{"formula": "monoclinic K4Y2Sb2Se7I", "sg": "Cm, monoclinic", "case": "short dopant–dopant distance", "xc": "PET-OMat-S (machine-learned potential)", "binding energy E_b of the defect pair (negative for attraction) [eV]": 0.910}
{"formula": "AgCd2GaO4", "sg": "I-42m", "case": "(100) surface, 12.8 Å film", "xc": "r2SCAN+D3(BJ)", "remark": "doubtful: it includes the strain energy of another functional's geometry", "E_surf [J m-2]": 1.39}
{"formula": "CuFe2S3", "sg": "Pnma", "case": "Cl substituting for S (next to 2 Cu and 2 Fe), 1 in 12", "xc": "DFT (PBEsol)", "remark": "doubtful", "total magnetic moment per cell [μB]": 0.074, "maximum local spin moment [μB]": 1.097, "degree of spin polarisation around E_F [%]": -1.14}
{"formula": "Mg3Y3IrAgCu", "sg": "P3", "case": "neutral Mg vacancy, 27-atom cell, from the pure elements", "xc": "DFT (PBEsol)", "formation energy [eV]": 1.52}
{"formula": "orthorhombic YGeBi", "sg": "Cmcm, orthorhombic", "case": "neutral yttrium vacancy (V_Y), 30 atoms/cell", "xc": "DFT (PBEsol)", "N(E) within ~0.4 eV of E_F [states/eV per atom]": 0.401}
{"formula": "monoclinic Sr2LuBiO6", "sg": "C2/m, monoclinic", "case": "neutral bismuth on the strontium site (Bi_Sr), 30 atoms/cell", "xc": "HSE06 hybrid DFT", "remark": "doubtful", "calculated maximum bandgap in the neighbourhood of the Fermi energy [eV]": 2.046}
{"formula": "trigonal TiNbCAs", "sg": "P-3m1, trigonal", "case": "neutral carbon on the arsenic site (C_As), 32 atoms/cell", "xc": "BEEF-vdW", "N(E) within ~0.4 eV of E_F [states/eV per atom]": 0.337}
{"formula": "Ag3Cu", "sg": "P4/nmm", "case": "Cd substituting for Ag (site 3 of 3), 1 in 24", "xc": "PET-OMat-S (machine-learned potential)", "ΔE_sub [eV]": -0.20}